formula & case & method & remark & result \\
\hline
GaN (wurtzite), Zn content 8.33% and Sn content 8.33% of cation sites & unstressed, one Ga$_{40}$Zn$_4$Sn$_4$N$_{48}$ SQS, uniform polarity inversion across the flat-layer hexagonal state & DFT (LDA) & not checked against measurements & energy barrier for polarization reversal 421.4 meV per formula unit; energy of the switched state relative to the initial state, with the dopant sites unchanged 1.3 meV per formula unit; spontaneous polarization P$_s$ (half the switched charge along c) 133.2 μC cm⁻² \\
wurtzite AlN:Mg,Zr (25 cation% Mg, 25 cation% Zr, substituted only in every second basal plane) & zero stress, Al$_{24}$Mg$_{12}$Zr$_{12}$N$_{48}$ supercell, lowest-energy unconstrained polarization switching path found for 48 formula units & DFT-r2SCAN & not checked against measurements & energy barrier for polarization reversal 50.6 meV per formula unit \\
wz-GaN alloyed with As at an anion fraction of 4.17% & zero stress, Ga$_{48}$N$_{46}$As$_2$ supercell, homogeneous polarization switching via the layered hexagonal phase & DFT-r2SCAN & not checked against measurements & energy barrier for polarization reversal 518.1 meV per formula unit; energy of the switched state relative to the initial state, with the dopant sites unchanged 0.0 meV per formula unit; spontaneous polarization P$_s$ (half the switched charge along c) 130.2 μC cm⁻² \\
wurtzite AlN with Li on 4.17% of the cation sites and Hf on 8.33% of the cation sites & stress-free, one quasi-random Al42Hf4Li2N48 cell, uniform polarization reversal through the layered hexagonal structure & r²SCAN+rVV10 & not checked against measurements & energy barrier for polarization reversal 160.3 meV per formula unit; energy of the switched state relative to the initial state, with the dopant sites unchanged 0.2 meV per formula unit; spontaneous polarization P$_s$ (half the switched charge along c) 128.1 μC cm⁻² \\